DFT results

Na migration by the vacancy mechanism in MoN [Pnma] (on Mo's site, paired with a vacancy of Mo, axes b < c < a, rich limits set by the pure elements or spontaneous vacancies, ignoring other compounds) was studied in r²SCAN (remark: this method missed its lab check; the perfect host can distort, which makes this less sure; a structure wasn't relaxed in its final electronic state; diffusion in real samples may be far faster), where its activation energy for diffusion including vacancy formation in the molybdenum-rich limit equals 3.58 eV and its activation energy for diffusion including vacancy formation in the nitrogen-rich limit equals 2.55 eV.

Within optB86b-vdW on r2SCAN geometries, tungsten diffusing by the vacancy mechanism in RuAl [Pm3̄m] (starting pair W_Ru–V_Ru, lowest pair with W at Al's site, elemental or spontaneous-vacancy rich limits, no competing compounds) (remark: the same calculation in r2SCAN missed its lab check; an upper bound; diffusion in real samples may be far faster) is found to have an activation energy for diffusion including vacancy formation in the ruthenium-rich limit of 3.61 eV and an activation energy for diffusion including vacancy formation in the aluminum-rich limit of 2.35 eV.

Within RPBE on r2SCAN geometries, lithium diffusing by the vacancy mechanism in W₂C [P3̄1m] (substitutional on the W site, paired with a W vacancy, chemical potentials limited by the elemental phases or spontaneous vacancy formation, competing compounds neglected) (remark: the same calculation in r2SCAN missed its lab check; diffusion in real samples may be far faster) is found to have an activation energy for diffusion including vacancy formation in the tungsten-rich limit of 4.35 eV and an activation energy for diffusion including vacancy formation in the carbon-rich limit of 4.30 eV.

Within r²SCAN, titanium diffusing by the vacancy mechanism in HfC [Fm3̄m] (substitutional on the Hf site, paired with a Hf vacancy, chemical potentials limited by the elemental phases or spontaneous vacancy formation, competing compounds neglected) (remark: this method missed its lab check; a lower path may be missing; diffusion in real samples may be far faster) is found to have an activation energy for diffusion including vacancy formation in the hafnium-rich limit of 13.38 eV and an activation energy for diffusion including vacancy formation in the carbon-rich limit of 11.93 eV.

Within PBEsol on r2SCAN geometries, zinc diffusing by the vacancy mechanism in Ti₂AlN [P6₃/mmc] (occupying the Al lattice site, associated with a missing Al atom) (remark: the same calculation in r2SCAN missed its lab check; diffusion in real samples may be far faster) is found to have an Ea for diffusion, equilibrium cv, vs. bulk Al of 3.96 eV.

Within r²SCAN, magnesium diffusing by the vacancy mechanism in RhAl [Pm3̄m] (substitutional on the Rh site, paired with a Rh vacancy, chemical potentials limited by the elemental phases or spontaneous vacancy formation, competing compounds neglected) (remark: this method missed its lab check; an upper bound; diffusion in real samples may be far faster) is found to have an activation energy for diffusion including vacancy formation in the rhodium-rich limit of 5.33 eV and an activation energy for diffusion including vacancy formation in the aluminum-rich limit of 3.55 eV.

Zinc diffusing by the vacancy mechanism in VN [P6̄m2] (substitutional on the V site, paired with a V vacancy, chemical potentials limited by the elemental phases or spontaneous vacancy formation, competing compounds neglected) was studied in r²SCAN (remark: this method missed its lab check; a structure wasn't relaxed in its final electronic state; diffusion in real samples may be far faster), where its activation energy for diffusion including vacancy formation in the vanadium-rich limit equals 6.66 eV and its activation energy for diffusion including vacancy formation in the nitrogen-rich limit equals 3.95 eV.

Within optB86b-vdW on r2SCAN geometries, hafnium diffusing by the vacancy mechanism in Al₃Sc [Pm3̄m] (starting pair Hf_Al–V_Al, lowest pair with Hf at Sc's site, elemental or spontaneous-vacancy rich limits, no competing compounds) (remark: the same calculation in r2SCAN missed its lab check; an upper bound; diffusion in real samples may be far faster) is found to have an activation energy for diffusion including vacancy formation in the aluminum-rich limit of 2.42 eV and an activation energy for diffusion including vacancy formation in the scandium-rich limit of 1.78 eV.

Within r²SCAN, zinc diffusing by the vacancy mechanism in TiSi [Pnma] (replacing silicon, paired with a silicon vacancy, axes b < c < a, rich limits from the pure elements or spontaneous vacancy formation, competing compounds not considered) (remark: this method missed its lab check; diffusion in real samples may be far faster) is found to have an activation energy for diffusion including vacancy formation in the titanium-rich limit of 4.26 eV and an activation energy for diffusion including vacancy formation in the silicon-rich limit of 5.87 eV.

Within optB86b-vdW on r2SCAN geometries, gallium diffusing by the vacancy mechanism in Ni₂Al₃ [P3̄m1] (substitutional on the Ni site, paired with a Ni vacancy, chemical potentials limited by the elemental phases or spontaneous vacancy formation, competing compounds neglected) (remark: the same calculation in r2SCAN missed its lab check; the whole cell distorts, so it may depend on the cell's size; an upper bound; diffusion in real samples may be far faster) is found to have an activation energy for diffusion including vacancy formation in the nickel-rich limit of 4.42 eV and an activation energy for diffusion including vacancy formation in the aluminum-rich limit of 2.87 eV.

Hafnium diffusing by the vacancy mechanism in TaN [P6̄m2] (substitutional on the Ta site, paired with a Ta vacancy, chemical potentials limited by the elemental phases or spontaneous vacancy formation, competing compounds neglected) was studied in optB86b-vdW on r2SCAN geometries (remark: the same calculation in r2SCAN missed its lab check; diffusion in real samples may be far faster), where its activation energy for diffusion including vacancy formation in the tantalum-rich limit equals 7.17 eV and its activation energy for diffusion including vacancy formation in the nitrogen-rich limit equals 4.50 eV.

Li migration by the vacancy mechanism in RuTi [Pm-3m] (on Ru's site, paired with a vacancy of Ru, rich limits set by the pure elements or spontaneous vacancies, ignoring other compounds) was studied in r²SCAN (remark: this method missed its lab check; an upper bound; diffusion in real samples may be far faster), where its activation energy for diffusion including vacancy formation in the ruthenium-rich limit equals 7.08 eV and its activation energy for diffusion including vacancy formation in the titanium-rich limit equals 5.38 eV.

Within PBEsol on r2SCAN geometries, chromium diffusing by the vacancy mechanism in ScAl [Pm3̄m] (substitutional on the Sc site, paired with a Sc vacancy, chemical potentials limited by the elemental phases or spontaneous vacancy formation, competing compounds neglected) (remark: the same calculation in r2SCAN missed its lab check; the whole cell distorts, so it may depend on the cell's size; an upper bound; diffusion in real samples may be far faster) is found to have an activation energy for diffusion including vacancy formation in the scandium-rich limit of 2.82 eV and an activation energy for diffusion including vacancy formation in the aluminum-rich limit of 1.89 eV.

Iridium diffusing by the vacancy mechanism in MoP [P6̄m2] (substitutional on the P site, paired with a P vacancy, chemical potentials limited by the elemental phases or spontaneous vacancy formation, competing compounds neglected) was studied in r²SCAN (remark: this method missed its lab check; an upper bound; diffusion in real samples may be far faster), where its activation energy for diffusion including vacancy formation in the molybdenum-rich limit equals 3.21 eV and its activation energy for diffusion including vacancy formation in the phosphorus-rich limit equals 4.63 eV.

Silicon diffusing by the vacancy mechanism in V₂N [P3̄1m] (substitutional on the V site, paired with a V vacancy, chemical potentials limited by the elemental phases or spontaneous vacancy formation, competing compounds neglected) was studied in PBEsol on r2SCAN geometries (remark: the same calculation in r2SCAN missed its lab check; diffusion in real samples may be far faster), where its activation energy for diffusion including vacancy formation in the vanadium-rich limit equals 5.14 eV and its activation energy for diffusion including vacancy formation in the nitrogen-rich limit equals 3.45 eV.

Rh migration by the vacancy mechanism in TiN [Fm-3m] (on Ti's site, paired with a vacancy of Ti, rich limits set by the pure elements or spontaneous vacancies, ignoring other compounds) was studied in r²SCAN (remark: this method missed its lab check; diffusion in real samples may be far faster), where its activation energy for diffusion including vacancy formation in the titanium-rich limit equals 5.01 eV and its activation energy for diffusion including vacancy formation in the nitrogen-rich limit equals 2.79 eV.